First-principles data

We ran r2SCAN+D3(BJ)-ATM on a sheet of GeSbTe3 (R-3) (1 layer) and found that its ionization energy is 5.07 eV.